Calculated properties

Q: What does transition-state theory on optB88-vdW//r²SCAN+rVV10 give for trimethylaluminium adsorbed on a full inhibitor layer of acetic acid (bound by AcOH → C2H3O2* + ½ H2; 7.6 per nm²), less one molecule per cell, on clean ruthenium (0001) surface (A = 1.57 nm², P = 10 Pa) (remark: not checked against measurements; the inhibitors move aside, over an unknown barrier; with estimated vibrations)?
A: The log10 of the equilibrium fractional coverage by the intact molecule, ignoring reactions (250 °C) is -6.6.

Task: estimate the transition-state theory on rev-vdW-DF2//r²SCAN+rVV10 result for HfI4 adsorbed on a full inhibitor layer of aniline (bound by aniline + OH* → C6H6N* + H2O; 4.2 per nm²) on amorphous HfO2 surface bearing 6.7 OH groups per nm² (A = 1.19 nm², P = 10 Pa) (remark: not checked against measurements; one patch of a glass that a learned potential made; with estimated vibrations).
Answer: log10 of the equilibrium fractional coverage by the intact molecule, ignoring reactions (250 °C) -10.2

Task: estimate the transition-state theory on rev-vdW-DF2//r²SCAN+rVV10 result for tetrakis(dimethylamido)hafnium adsorbed on a full inhibitor layer of benzenethiol (bound by PhSH → C6H5* + S* + ½ H2; 2.0 per nm²), less one molecule per cell, on clean tungsten (110) surface (A = 1.48 nm², P = 10 Pa) (remark: not checked against measurements; with estimated vibrations).
Answer: log10 of the equilibrium fractional coverage by the intact molecule, ignoring reactions (250 °C) -6.1

Q: What does transition-state theory on optB88-vdW//r²SCAN+rVV10 give for tetrakis(dimethylamido)hafnium adsorbed on a full inhibitor layer of (dimethylamino)trimethylsilane (bound by SiMe3(NMe2) + H* → SiC3H9* + C2H7N; 3.9 per nm²), less one molecule per cell, on amorphous Ta2O5 with 4.7 OH per nm² (1.27 nm² cell, gas at 10 Pa) (remark: not checked against measurements; one patch of a glass that a learned potential made; the slab has a lower form; with estimated vibrations)?
A: The log10 of the equilibrium fractional coverage by the intact molecule, ignoring reactions (250 °C) is -7.6.

Task: estimate the transition-state theory on r²SCAN+rVV10 result for bis(acetylacetonato)dicarbonylruthenium adsorbed on a full inhibitor layer of acetic acid (bound by AcOH + OH* → C2H3O2* + H2O; 3.4 per nm²), less one molecule per cell, on amorphous SiO2 surface bearing 4.1 OH groups per nm² (A = 1.45 nm², P = 10 Pa) (remark: not checked against measurements; one patch of a glass that a learned potential made; the slab has a lower form; with estimated vibrations).
Answer: log10 of the equilibrium fractional coverage by the intact molecule, ignoring reactions (250 °C) -6.2

Task: estimate the transition-state theory on rev-vdW-DF2//r²SCAN+rVV10 result for tricarbonyl(trimethylenemethane)ruthenium adsorbed on a full inhibitor layer of trichloro(propyl)silane (bound by Si(nPr)Cl3 → SiC3H7Cl2* + Cl*; 1.7 per nm²), less one molecule per cell, on bare TiN(100) (1.78 nm² cell, gas at 10 Pa) (remark: not checked against measurements; its electronic state is in doubt; with estimated vibrations).
Answer: log10 of the equilibrium fractional coverage by the intact molecule, ignoring reactions (250 °C) -5.5

Q: What does transition-state theory on ωB97M-V//r²SCAN+rVV10 give for HfCl4 adsorbed on a full inhibitor layer of butanoic acid (bound by nPrCOOH + NH2* → C4H7O2* + NH3; 4.3 per nm²) on amorphous Si3N4 with 4.3 NH2 and 4.3 NH per nm² (1.16 nm² cell, gas at 10 Pa) (remark: not checked against measurements; one patch of a glass that a learned potential made; the slab has a lower form; with estimated vibrations)?
A: The log10 of the equilibrium fractional coverage by the intact molecule, ignoring reactions (250 °C) is -1.1.

Task: estimate the transition-state theory on rev-vdW-DF2//r²SCAN+rVV10 result for tetrakis(dimethylamido)hafnium adsorbed on a full inhibitor layer of acetic acid (bound by AcOH + OH* → C2H3O2* + H2O; 4.1 per nm²), less one molecule per cell, on amorphous TiO2 with 4.1 OH per nm² (1.46 nm² cell, gas at 10 Pa) (remark: not checked against measurements; one patch of a glass that a learned potential made; with estimated vibrations).
Answer: log10 of the equilibrium fractional coverage by the intact molecule, ignoring reactions (250 °C) -11.7